Relaxed structures from a DFT study of interstitial O near the interface of amorphous HfO2 on amorphous InGa3Zn2O8

They can include metastable forms and reference structures, such as a clean host or a free molecule. Learned potentials proposed many of the starting structures, and made any amorphous part.

A periodic cell (Ga30Hf40In10O161Zn20, charge -2), relaxed in r2SCAN:
261
Lattice="11 0 0 0 11 0 0 0 25.96" pbc="T T T"
O 6.21 8.446 0.005
Ga 0.839 4.863 0.173
O 0.629 1.373 0.433
Ga 1.773 9.419 0.577
O 4.171 0.023 0.653
O 4.465 5.748 0.726
O 10.265 5.889 0.905
O 0.393 8.191 0.881
O 3.384 8.48 0.909
Zn 4.742 1.865 1.108
In 9.746 2.471 1.135
O 7.791 9.95 1.22
O 1.805 5.58 1.624
Zn 7.314 0.841 1.67
O 7.137 5.907 1.689
Zn 7.028 8.034 1.781
In 9.807 9.807 1.841
Zn 5.657 4.615 2.002
O 1.028 10.423 1.969
O 6.235 2.688 2.068
Ga 4.462 9.832 2.105
Ga 1.391 1.333 2.215
O 3.144 2.046 2.276
Ga 0.5 6.831 2.267
O 0.557 3.09 2.386
O 8.938 7.797 2.385
O 9.249 0.915 2.537
O 8.903 3.834 2.522
Ga 8.849 5.735 2.548
In 3.435 6.773 2.522
Zn 2.585 3.88 2.683
O 5.843 0.027 2.782
O 5.188 8.092 2.835
O 1.699 7.912 3.161
O 4.238 4.857 3.341
Zn 7.467 3.106 3.517
O 10.544 5.879 3.526
O 3.316 10.206 3.501
Ga 1.446 9.732 3.786
Ga 0.092 4.144 3.873
Zn 3.812 1.019 4.01
O 10.292 9.663 3.954
O 1.156 0.822 4.111
O 8.145 6.084 4.327
O 1.822 4.509 4.448
Ga 6.606 10.702 4.41
In 10.01 0.843 4.549
In 8.973 8.033 4.546
Ga 5.42 7.844 4.696
O 6.997 8.936 4.684
O 3.518 6.824 4.813
O 10.168 3.057 5.04
O 6.596 3.592 5.08
O 7.965 0.676 5.23
Ga 3.48 4.909 5.154
O 3.423 2.361 5.317
O 5.285 0.417 5.474
Ga 7.217 5.208 5.622
O 1.571 9.29 5.611
O 5.941 6.487 5.783
Ga 2.719 7.968 6.011
Zn 5.116 2.794 6.145
In 1.758 1.483 6.292
O 4.509 8.667 6.264
O 10.774 0.456 6.462
O 9.57 8.138 6.521
Zn 10.975 9.459 6.734
Ga 10.389 3.692 6.76
O 4.184 4.541 6.838
Ga 4.654 10.402 6.874
Ga 7.402 0.714 7.01
O 10.541 5.496 6.99
O 1.228 3.494 7.172
O 8.012 5.168 7.3
O 3.104 0.139 7.395
Zn 5.626 7.353 7.433
O 6.431 2.213 7.516
Ga 9.178 6.687 7.625
O 2.123 7.226 7.561
O 9.404 2.587 7.845
Zn 1.291 5.501 7.752
O 6.235 10.401 7.837
O 8.635 10.907 8.134
O 7.425 7.623 8.267
Ga 10.223 0.93 8.362
O 1.069 1.18 8.48
In 7.742 3.591 8.703
O 0.482 9.647 8.651
Ga 4.241 4.685 8.765
Ga 7.614 9.404 8.847
O 4.561 6.667 8.894
Ga 2.139 10.564 8.914
Zn 1.745 2.919 8.955
Zn 5.454 1.682 9.12
O 3.782 2.853 9.107
O 10.135 6.894 9.274
Ga 2.806 7.408 9.32
O 3.535 9.177 9.289
O 6.036 4.615 9.544
O 2.41 5.384 9.513
Ga 10.758 8.606 9.989
O 7.162 2.082 10.133
In 6.36 6.661 10.124
O 8.988 9.304 10.211
O 9.949 1.143 10.342
O 6.389 8.951 10.355
O 4.908 0.609 10.549
O 8.857 4.155 10.543
O 1.416 7.811 10.592
O 2.266 0.148 10.653
Ga 9.562 5.869 10.724
Ga 4.685 9.809 10.652
O 1.266 3.039 10.813
Ga 8.249 0.908 11.043
In 3.339 1.916 11.132
Zn 0.51 0.351 11.234
O 8.117 6.844 11.238
Ga 1.912 4.792 11.361
Zn 7.287 3.486 11.639
O 3.615 4.009 11.618
O 0.027 5.237 11.661
Ga 7.908 8.808 11.676
O 5.17 6.666 11.853
O 0.047 9.505 11.909
In 10.326 3.003 11.952
O 7.609 10.669 12.236
O 4.429 9.301 12.369
Ga 4.787 5.042 12.486
Ga 1.165 8.02 12.476
O 8.354 2.05 12.576
O 2.132 6.326 12.801
O 0.167 1.267 12.98
O 6.215 4.049 13.048
O 3.198 1.139 13.081
Zn 5.679 8.043 13.179
O 1.425 3.773 13.352
O 10.595 7.337 13.382
O 7.573 8.273 13.389
Zn 10.383 10.345 13.492
Zn 3.443 10.257 13.611
O 9.779 4.092 13.788
Hf 0.267 5.465 13.831
Hf 7.451 0.796 14.09
Hf 1.78 2.04 14.097
O 2.12 8.611 14.064
O 4.265 5.245 14.315
Zn 8.954 7.491 14.487
Hf 3.174 6.912 14.679
O 8.91 10.644 14.75
O 5.813 1.981 14.783
O 4.924 7.918 14.963
Hf 5.569 3.942 15.091
O 0.404 10.534 15.13
O 1.659 5.674 15.343
O 6.1 10.561 15.274
O 8.579 2.098 15.353
O 3.261 2.616 15.547
O 3.215 10.644 15.513
O 7.22 4.979 15.602
O 10.052 5.905 15.585
Hf 9.052 4.087 15.748
O 0.692 1.946 15.822
Hf 10.019 0.794 16.097
Hf 4.649 0.914 16.131
O 7.985 7.854 16.13
Hf 1.596 9.387 16.171
Hf 6.183 8.809 16.402
O 2.746 7.633 16.61
O -0.001 8.037 16.748
O 10.956 4.009 16.976
Hf 0.641 6.116 17.038
O 5.385 3.947 17.112
Hf 1.902 2.937 17.184
O 10.062 10.341 17.53
O 5.994 1.184 17.626
O 5.502 7.155 17.567
O 8.451 4.236 17.708
Hf 9.138 8.443 17.743
Hf 6.83 5.559 17.816
O 3.52 1.78 17.896
O 9.585 1.789 17.883
O 7.468 9.618 17.918
O 4.919 9.707 17.855
O 2.141 10.048 17.926
O 2.162 4.799 18.001
Hf 3.699 8.051 18.434
O 1.091 1.772 18.638
O 8.235 6.794 18.683
Hf 5.291 2.789 18.835
Hf 10.075 3.604 18.87
O 10.75 5.714 18.881
O 1.68 7.496 19.017
Hf 6.422 10.894 19.206
Hf 2.691 0.449 19.338
Hf 10.088 0.387 19.264
O 6.121 4.702 19.474
O 3.852 6.389 19.644
O 10.13 8.382 19.552
O 6.938 2.057 19.816
Hf 1.787 5.601 19.908
O 4.65 0.905 19.999
O 3.309 9.395 20.095
O 8.365 10.772 20.103
O 0.784 10.745 20.201
O 0.737 3.885 20.328
O 8.884 4.486 20.273
O 4.17 3.411 20.436
Hf 9.453 6.465 20.444
O 9.872 2.053 20.458
Hf 0.958 8.732 20.511
O 6.136 9.709 20.902
O 2.378 1.55 21.157
Hf 4.737 5.296 21.185
Hf 7.605 3.251 21.284
O 0.398 6.747 21.267
O 8.046 7.652 21.319
Hf 0.577 2.266 21.515
O 2.663 5.574 21.734
Hf 8.092 9.603 21.788
Hf 4.38 9.033 21.88
O 10.257 9.421 21.925
Hf 4.21 1.994 22.02
O 6.632 4.892 22.005
O 5.271 7.158 22.003
O 2.285 8.413 22.126
O 6.221 2.14 22.519
O 9.118 5.714 22.51
O 4.267 10.955 22.535
O 8.707 2.776 22.917
O 4.235 3.964 22.91
Hf 7.207 6.673 22.96
O 0.5 3.453 23.115
Hf 1.629 6.742 23.067
O 0.399 0.937 23.234
O 7.087 8.731 23.427
O 8.646 10.744 23.441
Hf 10.663 10.135 23.719
Hf 9.681 4.32 23.821
O 3.155 1.705 24.007
O 0.386 8.206 23.974
O 4.21 8.916 24.026
Hf 7.071 2.234 24.432
O 3.081 6.348 24.401
O 0.284 5.784 24.475
O 5.767 5.986 24.478
Hf 3.907 10.86 24.572
O 6.072 0.32 24.734
Hf 1.26 2.15 24.689
Hf 4.128 4.479 24.799
O 8.402 6.774 24.752
O 7.996 4.018 24.964
O 1.871 10.342 24.953
Hf 7.491 9.926 25.095
O 5.394 3.003 25.415
Hf 10.186 7.371 25.367
Hf 4.577 7.464 25.392
O 9.603 9.43 25.411
O 10.651 3.5 25.517
O 2.307 3.818 25.472
Zn 7.228 5.552 25.798
O 8.232 1.381 25.891

A periodic cell (Ga30Hf40In10O161Zn20, charge -2), relaxed in r2SCAN:
261
Lattice="11 0 0 0 11 0 0 0 25.96" pbc="T T T"
O 6.288 8.37 0.005
Ga 0.875 4.837 0.186
O 0.66 1.339 0.404
Ga 1.824 9.385 0.596
O 4.527 5.744 0.713
O 4.29 10.982 0.668
O 10.315 5.839 0.947
O 0.443 8.163 0.888
O 3.448 8.457 0.908
Zn 4.816 1.871 1.024
In 9.78 2.429 1.138
O 7.715 9.964 1.292
O 1.861 5.534 1.639
Zn 7.331 0.845 1.713
O 7.204 5.817 1.707
Zn 7.082 7.961 1.792
In 9.815 9.767 1.802
O 1.139 10.419 1.994
O 6.304 2.598 2.119
Ga 4.51 9.786 2.114
Ga 1.435 1.306 2.189
O 3.192 2.028 2.189
Zn 5.789 4.532 2.15
Ga 0.545 6.779 2.285
O 8.996 7.741 2.318
O 0.612 3.03 2.397
O 9.39 0.818 2.475
In 3.508 6.76 2.489
O 8.961 3.711 2.629
Zn 2.675 3.861 2.646
Ga 8.915 5.608 2.562
O 5.256 8.1 2.843
O 5.769 0.075 2.976
O 1.761 7.873 3.127
O 4.293 4.894 3.342
O 3.384 10.144 3.541
O 10.635 5.777 3.562
Zn 7.597 2.819 3.682
Zn 4.034 0.991 3.757
Ga 1.516 9.675 3.792
Ga 0.193 4.043 3.932
O 10.384 9.564 3.871
O 1.234 0.794 4.189
O 8.209 6.06 4.29
In 10.1 0.741 4.536
O 1.973 4.278 4.473
In 9.064 7.97 4.496
Ga 6.759 10.736 4.476
O 7.141 8.965 4.631
Ga 5.477 7.987 4.708
O 3.488 6.856 4.834
O 7.97 1.12 4.872
O 6.584 3.674 5.025
O 3.788 2.14 5.204
O 10.479 2.877 5.164
Ga 3.537 5.01 5.158
Ga 7.218 5.26 5.571
O 1.558 9.235 5.619
O 5.948 6.558 5.691
O 5.916 0.233 6.022
In 1.969 1.746 6.06
Ga 2.747 7.971 6.077
Zn 5.172 2.964 6.196
O 4.525 8.737 6.278
O 9.739 7.729 6.427
O 10.011 10.879 6.396
Zn 10.935 9.222 6.676
Ga 7.539 1.143 6.813
O 4.243 4.624 6.833
Ga 10.6 3.265 6.996
O 1.56 3.651 7.142
Ga 4.669 10.424 7.082
O 2.99 0.159 7.292
O 7.812 5.257 7.325
Zn 5.614 7.249 7.415
O 8.997 2.341 7.532
O 6.306 2.324 7.592
O 10.393 5.014 7.593
O 2.014 7.249 7.596
O 0.517 1.565 7.724
Ga 9.168 6.519 7.674
Zn 1.245 5.47 7.835
O 8.133 10.934 8.139
Ga 9.962 0.586 8.198
O 7.315 7.702 8.288
O 0.314 9.836 8.625
O 5.605 10.36 8.646
In 7.683 3.619 8.683
Ga 4.206 4.672 8.804
Ga 2.106 10.451 8.768
Zn 1.708 2.654 8.921
O 4.511 6.693 8.884
Ga 7.35 9.449 8.934
O 3.758 2.852 9.118
Zn 5.464 1.503 9.178
O 10.05 7.003 9.274
Ga 2.731 7.373 9.371
O 3.315 9.182 9.411
O 5.986 4.637 9.632
O 2.409 5.448 9.588
Ga 10.655 8.698 9.998
O 1.988 0.714 10.055
O 9.88 1.055 10.113
O 7.127 2.089 10.129
In 6.312 6.679 10.159
O 8.898 9.372 10.224
O 8.827 4.189 10.478
O 6.349 8.869 10.546
O 1.273 7.838 10.578
Ga 4.718 9.879 10.564
O 1.119 3.137 10.721
Ga 9.521 5.912 10.689
O 4.841 0.693 10.811
Ga 8.256 0.913 10.988
Zn 0.463 0.47 11.139
In 3.31 2.011 11.142
Ga 1.823 4.815 11.341
O 8.091 6.854 11.279
Zn 7.197 3.488 11.562
O 3.518 4.032 11.685
O 10.962 5.326 11.672
Ga 7.894 8.814 11.728
In 10.248 3.121 11.941
O 5.078 6.682 11.862
O 0.094 9.639 11.878
O 7.613 10.711 12.239
O 4.276 9.303 12.273
O 8.343 2.097 12.513
Ga 4.729 5.064 12.496
Ga 1.12 8.077 12.465
O 2.081 6.379 12.808
O 0.038 1.331 12.878
O 2.896 1.048 12.962
O 6.204 4.106 13.009
Zn 5.579 8.122 13.12
O 1.321 3.804 13.314
O 10.541 7.431 13.38
O 7.484 8.305 13.43
Zn 10.366 10.44 13.46
Zn 3.401 10.264 13.586
O 9.721 4.179 13.791
Hf 0.222 5.547 13.828
Hf 7.42 0.836 14.054
Hf 1.627 2.058 14.067
O 2.06 8.636 14.086
O 4.254 5.259 14.348
Zn 8.892 7.52 14.485
O 5.745 2.025 14.724
Hf 3.145 6.937 14.671
O 8.892 10.688 14.726
O 4.878 7.976 14.945
Hf 5.647 4.01 15.047
O 0.426 10.668 15.101
O 8.514 2.15 15.335
O 1.632 5.688 15.337
O 6.094 10.617 15.268
O 3.117 2.545 15.507
O 3.251 10.627 15.499
O 7.259 5.054 15.591
O 10.049 5.963 15.599
O 0.529 2.075 15.785
Hf 9.08 4.123 15.761
Hf 9.95 0.835 16.095
Hf 4.61 0.973 16.101
O 7.954 7.882 16.145
Hf 1.568 9.438 16.138
Hf 6.157 8.852 16.378
O 2.695 7.647 16.605
O 10.984 8.097 16.736
O 10.942 4.079 17.004
Hf 0.657 6.184 17.044
O 5.391 3.942 17.058
Hf 1.848 2.968 17.155
O 5.472 7.174 17.531
O 10.054 10.377 17.52
O 5.953 1.197 17.615
O 8.431 4.269 17.706
Hf 9.12 8.479 17.741
Hf 6.825 5.608 17.796
O 3.493 1.84 17.891
O 9.533 1.825 17.886
O 4.921 9.705 17.886
O 7.46 9.665 17.903
O 2.146 10.081 17.899
O 2.162 4.816 18.001
Hf 3.681 8.071 18.416
O 1.049 1.779 18.599
O 8.223 6.829 18.682
Hf 5.276 2.821 18.807
Hf 10.05 3.637 18.869
O 10.746 5.747 18.887
O 1.657 7.511 19.003
Hf 6.402 10.915 19.201
Hf 10.07 0.416 19.256
Hf 2.67 0.478 19.32
O 6.071 4.753 19.43
O 10.126 8.413 19.551
O 3.837 6.432 19.657
O 6.92 2.083 19.798
Hf 1.779 5.615 19.906
O 4.628 0.915 19.991
O 3.268 9.408 20.094
O 8.356 10.791 20.113
O 0.769 10.769 20.189
O 0.722 3.899 20.325
O 8.855 4.512 20.256
O 4.177 3.424 20.433
Hf 9.456 6.484 20.434
O 9.845 2.079 20.467
Hf 0.959 8.753 20.511
O 6.134 9.726 20.919
O 2.363 1.584 21.148
Hf 4.742 5.309 21.17
Hf 7.625 3.237 21.282
O 0.401 6.771 21.269
O 8.05 7.667 21.316
Hf 0.559 2.286 21.521
O 2.658 5.578 21.735
Hf 8.092 9.612 21.798
Hf 4.37 9.034 21.866
O 10.258 9.441 21.936
Hf 4.212 1.997 22.006
O 6.643 4.886 21.976
O 5.288 7.165 22.003
O 2.279 8.425 22.146
O 6.232 2.129 22.506
O 9.134 5.703 22.483
O 4.241 10.952 22.528
O 8.715 2.785 22.934
O 4.246 3.962 22.906
Hf 7.233 6.66 22.949
O 0.486 3.458 23.126
Hf 1.634 6.747 23.071
O 0.42 0.919 23.237
O 7.161 8.702 23.467
O 8.655 10.748 23.472
Hf 10.652 10.135 23.735
Hf 9.672 4.353 23.858
O 3.173 1.698 24.019
O 0.351 8.196 23.987
O 4.268 8.913 24.017
Hf 7.118 2.198 24.412
O 3.104 6.347 24.395
O 0.309 5.779 24.504
O 5.796 5.959 24.451
Hf 3.929 10.849 24.569
O 6.083 0.306 24.702
Hf 1.275 2.151 24.677
O 8.464 6.642 24.746
Hf 4.155 4.471 24.798
O 8.014 3.966 25.008
O 1.929 10.299 24.975
Hf 7.491 9.928 25.136
O 5.43 2.989 25.405
Hf 10.198 7.346 25.407
Hf 4.623 7.444 25.372
O 10.669 3.486 25.532
O 2.334 3.809 25.468
O 9.589 9.409 25.472
Zn 7.201 5.505 25.806
O 8.248 1.32 25.883

A periodic cell (Ga30Hf40In10O161Zn20), relaxed in r2SCAN:
261
Lattice="11 0 0 0 11 0 0 0 25.96" pbc="T T T"
O 6.272 8.393 0.002
Ga 0.865 4.835 0.173
O 0.647 1.332 0.386
Ga 1.807 9.359 0.549
O 4.517 5.731 0.716
O 4.281 10.979 0.657
O 0.466 8.111 0.846
O 10.28 5.832 0.933
O 3.441 8.451 0.889
Zn 4.78 1.876 0.973
In 9.753 2.431 1.098
O 7.707 9.956 1.306
Zn 7.307 0.848 1.71
O 1.832 5.502 1.651
O 7.176 5.847 1.7
Zn 7.076 7.962 1.772
In 9.796 9.788 1.815
O 1.075 10.375 1.949
Ga 1.424 1.289 2.139
O 6.231 2.607 2.117
Zn 5.714 4.557 2.06
Ga 4.507 9.765 2.086
O 3.174 2.025 2.168
Ga 0.516 6.77 2.251
O 9.008 7.756 2.333
O 0.6 3.028 2.384
In 3.478 6.751 2.436
O 9.366 0.844 2.455
O 8.896 3.72 2.547
Ga 8.892 5.611 2.528
Zn 2.635 3.835 2.685
O 5.236 8.065 2.835
O 5.786 0.05 2.969
O 1.743 7.845 3.105
O 4.247 4.894 3.35
O 10.601 5.802 3.547
O 3.374 10.154 3.495
Zn 7.526 2.899 3.621
Zn 4.084 1.015 3.695
Ga 1.534 9.644 3.717
Ga 0.174 4.075 3.879
O 10.295 9.629 3.958
O 1.209 0.754 4.083
O 8.188 6.022 4.297
In 10.124 0.786 4.489
In 9.057 7.937 4.488
Ga 6.754 10.635 4.456
O 1.91 4.27 4.555
Ga 5.447 7.851 4.688
O 7.098 8.869 4.68
O 8.058 0.936 4.914
O 3.49 6.887 4.861
O 10.236 2.974 5.018
O 6.545 3.544 5.091
Ga 3.494 5.034 5.137
O 3.712 2 5.236
Ga 7.208 5.152 5.548
O 1.556 9.196 5.533
O 5.918 6.429 5.719
O 5.889 0.245 5.97
In 1.964 1.279 6.04
Ga 2.772 8.014 6.119
Zn 5.017 2.845 6.34
O 4.595 8.67 6.306
O 9.721 7.912 6.46
O 10.853 0.33 6.556
Ga 7.53 1.09 6.722
Zn 0.016 9.323 6.674
Ga 10.455 3.417 6.779
O 4.081 4.591 6.842
Ga 4.738 10.361 7.063
O 1.087 2.709 7.284
O 7.966 5.175 7.263
O 10.563 5.164 7.291
O 2.954 10.778 7.25
Zn 5.695 7.272 7.391
O 6.485 2.328 7.538
O 9.178 2.313 7.605
Ga 9.138 6.603 7.608
O 2.053 7.463 7.728
O 8.342 10.745 7.792
Ga 9.964 0.61 8.218
O 3.942 2.051 8.189
Zn 0.947 5.916 8.275
O 7.421 7.63 8.254
O 5.781 10.343 8.571
In 7.72 3.603 8.676
Ga 4.193 4.834 8.716
O 0.38 9.844 8.673
O 4.555 6.761 8.879
Ga 7.467 9.406 8.856
Ga 2.197 10.372 8.872
Zn 5.62 1.336 9.097
Zn 1.476 2.674 9.068
O 3.521 3.067 9.177
O 10.204 6.909 9.213
O 5.962 4.638 9.518
Ga 2.844 7.452 9.473
O 2.391 5.52 9.621
O 3.429 9.236 9.647
O 1.928 0.826 9.937
Ga 10.714 8.703 10.019
O 9.94 1.002 10.06
O 7.2 2.027 10.091
O 8.944 9.339 10.147
In 6.334 6.645 10.18
O 8.844 4.175 10.455
O 6.425 8.848 10.495
O 1.321 7.85 10.615
Ga 9.553 5.882 10.68
Ga 4.864 9.894 10.72
O 4.869 0.725 10.782
O 1.069 3.171 10.812
Ga 8.338 0.916 11.027
Zn 0.513 0.442 11.176
In 3.317 1.967 11.203
O 8.144 6.866 11.193
Ga 1.836 4.833 11.427
Zn 7.201 3.437 11.546
O 3.524 4.002 11.667
O 10.967 5.354 11.703
Ga 7.947 8.805 11.704
O 5.069 6.681 11.852
O 0.085 9.618 11.874
In 10.241 3.153 12.051
O 7.706 10.676 12.228
O 4.545 9.384 12.433
O 8.341 2.099 12.511
Ga 4.714 5.056 12.506
Ga 1.129 8.054 12.506
O 10.962 1.297 12.839
O 2.11 6.329 12.819
O 2.77 0.914 12.904
O 6.219 4.121 12.955
Zn 5.694 8.03 13.204
O 1.277 3.733 13.351
O 10.59 7.428 13.429
O 7.592 8.235 13.396
Zn 10.359 10.408 13.483
Zn 3.451 10.22 13.656
O 9.691 4.215 13.817
Hf 0.238 5.533 13.882
Hf 7.407 0.799 14.096
Hf 1.552 1.947 14.104
O 2.111 8.622 14.063
O 4.288 5.24 14.354
Zn 8.917 7.452 14.554
O 5.721 2.025 14.698
Hf 3.176 6.926 14.714
O 8.913 10.668 14.752
Hf 5.733 4.019 15.034
O 4.918 7.933 14.978
O 0.53 10.799 15.058
O 8.46 2.134 15.338
O 6.115 10.614 15.272
O 1.655 5.678 15.37
O 3.026 2.44 15.491
O 3.294 10.581 15.543
O 7.324 5.06 15.583
O 10.064 5.956 15.625
O 0.387 2.205 15.754
Hf 9.129 4.083 15.818
Hf 9.937 0.851 16.111
Hf 4.598 0.993 16.115
O 7.939 7.872 16.172
Hf 1.557 9.463 16.163
Hf 6.16 8.865 16.433
O 2.696 7.677 16.604
O 10.986 8.113 16.706
O 5.393 3.941 17.014
O 10.954 4.124 17.061
Hf 0.682 6.213 17.089
Hf 1.824 2.995 17.151
O 10.119 10.385 17.503
O 5.948 1.21 17.606
O 5.468 7.189 17.555
O 8.431 4.276 17.721
Hf 9.13 8.496 17.747
Hf 6.846 5.638 17.795
O 9.512 1.838 17.883
O 3.492 1.876 17.886
O 4.935 9.717 17.924
O 7.489 9.705 17.897
O 2.138 10.097 17.901
O 2.182 4.829 18.013
Hf 3.678 8.083 18.438
O 1.039 1.784 18.556
O 8.231 6.849 18.687
Hf 5.274 2.847 18.794
Hf 10.052 3.65 18.905
O 10.745 5.768 18.909
O 1.647 7.514 18.984
Hf 6.404 10.943 19.216
Hf 10.065 0.421 19.255
Hf 2.671 0.503 19.319
O 6.064 4.777 19.404
O 10.13 8.441 19.545
O 3.829 6.461 19.676
O 6.915 2.1 19.787
Hf 1.778 5.623 19.924
O 4.627 0.933 19.985
O 3.249 9.425 20.091
O 8.355 10.81 20.118
O 0.768 10.794 20.185
O 0.726 3.9 20.32
O 8.852 4.529 20.269
O 4.184 3.441 20.424
O 9.851 2.086 20.459
Hf 9.458 6.503 20.45
Hf 0.963 8.774 20.514
O 6.133 9.744 20.92
O 2.363 1.606 21.128
Hf 4.742 5.321 21.173
Hf 7.613 3.248 21.282
O 0.405 6.789 21.268
O 8.048 7.686 21.315
Hf 0.555 2.284 21.527
O 2.656 5.583 21.745
Hf 8.092 9.629 21.805
Hf 4.367 9.043 21.861
O 10.262 9.461 21.93
Hf 4.212 2.008 21.995
O 6.641 4.899 21.969
O 5.288 7.177 22.01
O 2.279 8.435 22.144
O 6.229 2.134 22.495
O 9.136 5.722 22.484
O 4.229 10.961 22.515
O 8.71 2.795 22.925
O 4.246 3.968 22.893
Hf 7.23 6.676 22.946
O 0.484 3.467 23.12
Hf 1.63 6.758 23.074
O 0.424 0.927 23.225
O 7.168 8.715 23.474
O 8.659 10.761 23.478
Hf 10.655 10.145 23.736
Hf 9.667 4.358 23.852
O 3.173 1.71 24.011
O 0.336 8.201 23.97
O 4.266 8.918 24.005
Hf 7.109 2.198 24.4
O 3.097 6.351 24.401
O 0.304 5.782 24.5
O 5.79 5.958 24.453
Hf 3.925 10.856 24.553
O 6.069 0.311 24.688
Hf 1.275 2.16 24.664
O 8.446 6.635 24.742
Hf 4.142 4.474 24.779
O 1.918 10.299 24.948
O 8.022 3.949 25.02
Hf 7.491 9.948 25.14
Hf 4.628 7.452 25.345
O 5.426 2.999 25.392
Hf 10.183 7.35 25.386
O 10.669 3.483 25.516
O 2.328 3.812 25.459
O 9.591 9.415 25.483
Zn 7.204 5.491 25.799
O 8.217 1.295 25.878
